Q: What does DFT-LDA give for lead substituting for gallium in cubic GaAuLi2 (F-43m) (25% Pb substitution)?
A: The density of states within about 0.4 eV of the Fermi level is 0.265 states/eV per atom.

Task: estimate the rev-vdW-DF2 result for a neutral Mo vacancy (site 4 of 4) in MoSTe (P3m1) (36-atom cell).
Answer: density of states within about 0.4 eV of the Fermi level 0.269 states/eV per atom

Q: What does DFT (PBEsol) give for a neutral antimony monovacancy (next to 3 Ga and 1 In) in trigonal GaIn2Sb3 (P3m1) (24-atom supercell) (remark: doubtful)?
A: The density of states within about 0.4 eV of the Fermi level is 0.183 states/eV per atom.

Task: estimate the PBE+D3(BJ) result for carbon substituting for nitrogen (next to 4 Ga) in trigonal AlGa2N2As (P3m1) (1 of 8 replaced).
Answer: density of states within about 0.4 eV of the Fermi level 0.104 states/eV per atom

Q: What does DFT (PBEsol) give for arsenic substituting for silicon (site 1 of 2) in 6R-CaSi2 (R-3m) (1 of 16 replaced)?
A: The density of states within about 0.4 eV of the Fermi level is 0.243 states/eV per atom.

Task: estimate the SCAN result for orthorhombic AuPd3Sr2Ge4 (C222).
Answer: density of states within about 0.4 eV of the Fermi level 0.471 states/eV per atom

Q: What does DFT (r2SCAN) give for Au substituting for Pt in L10 NiPt (P4/mmm) (1 in 16)?
A: The density of states within about 0.4 eV of the Fermi level is 1.004 states/eV per atom, the spin polarisation near the Fermi level is -59.09 %, the net spin moment of the cell is 19.73 μB and the largest spin moment on one atom is 0.914 μB.

Task: estimate the PBE+D3(BJ) result for Mo2SeTe3 (Pm).
Answer: density of states within about 0.4 eV of the Fermi level 0.368 states/eV per atom

Task: estimate the PBE+D3(BJ) result for Br substituting for Se (site 3 of 4) in VSSe (P3m1) (25% Br).
Answer: density of states within about 0.4 eV of the Fermi level 0.436 states/eV per atom, spin polarisation near the Fermi level -18.77 %, net spin moment of the cell 2.422 μB and largest spin moment on one atom 0.775 μB

Q: What does DFT (PBEsol) give for the neutral oxygen interstitial in B27 TiSi (32-atom supercell)?
A: The density of states within about 0.4 eV of the Fermi level is 0.452 states/eV per atom.

Task: estimate the DFT (PBEsol) result for cubic AgLi3 (Pm-3m) (remark: doubtful).
Answer: density of states within about 0.4 eV of the Fermi level 0.390 states/eV per atom

Task: estimate the DFT (PBE) result for a neutral nickel monovacancy in NiAs-type NiSb (48-atom supercell).
Answer: density of states within about 0.4 eV of the Fermi level 0.604 states/eV per atom

Q: What does DFT (r2SCAN) give for molybdenum substituting for tantalum in hexagonal ordered Ta0.4Nb0.6N (P-6m2) (1 of 8 replaced)?
A: The density of states within about 0.4 eV of the Fermi level is 0.074 states/eV per atom.

Task: estimate the DFT (PBE) result for rhombohedral Ni3CoO6 (R3).
Answer: density of states within about 0.4 eV of the Fermi level 0.510 states/eV per atom, spin polarisation near the Fermi level 44.41 %, largest spin moment on one atom 1.007 μB and energy of mixing from Ni2O3 and Co2O3 in the R-3c structure -8.810 meV/atom

Q: What does rev-vdW-DF2 give for a neutral tungsten monovacancy in hexagonal WTaSe4 (P-6m2) (24-atom supercell) (remark: doubtful)?
A: The density of states within about 0.4 eV of the Fermi level is 0.704 states/eV per atom.

Q: What does DFT-LDA give for a neutral tellurium monovacancy (site 1 of 3) in a sheet of PtSeTe (36-atom supercell)?
A: The density of states within about 0.4 eV of the Fermi level is 0.306 states/eV per atom.

Q: What does DFT (PBEsol) give for a neutral titanium-on-tantalum antisite defect (15-fold site) in orthorhombic Ta2Ti3Si3 (Ama2) (32-atom supercell)?
A: The density of states within about 0.4 eV of the Fermi level is 0.747 states/eV per atom.

Task: estimate the rSCAN result for lead substituting for aluminum in rhombohedral AlBSb2 (R3m) (1 of 7 replaced).
Answer: density of states within about 0.4 eV of the Fermi level 0.160 states/eV per atom

Q: What does DFT-LDA give for cubic ordered Ta3Sn0.25Ge0.25Si0.5 (Fm-3)?
A: The density of states within about 0.4 eV of the Fermi level is 0.963 states/eV per atom.

Q: What does RPBE give for a neutral nitrogen monovacancy in trigonal WHfCN (P3m1) (36-atom supercell)?
A: The density of states within about 0.4 eV of the Fermi level is 0.399 states/eV per atom.

Q: What does DFT (PBE) give for C15 HfZn2 (Fd-3m) (remark: doubtful)?
A: The density of states within about 0.4 eV of the Fermi level is 0.902 states/eV per atom.

Task: estimate the DFT (PBE) result for nitrogen substituting for carbon (site 1 of 2) in epsilon-W2C (1 of 9 replaced).
Answer: density of states within about 0.4 eV of the Fermi level 0.584 states/eV per atom

Task: estimate the DFT (r2SCAN) result for a neutral sulfur monovacancy (next to 1 As, 2 Cu and 1 Pt) in orthorhombic CuPtAsS2 (Cmc2_1) (30-atom supercell) (remark: doubtful: the average over energy may be far from the value at the Fermi level itself, and can even change the other way).
Answer: density of states within about 0.4 eV of the Fermi level 0.243 states/eV per atom

Q: What does DFT (PBEsol) give for boron substituting for carbon in trigonal NbTaCN (P3m1) (1 of 9 replaced)?
A: The density of states within about 0.4 eV of the Fermi level is 0.526 states/eV per atom.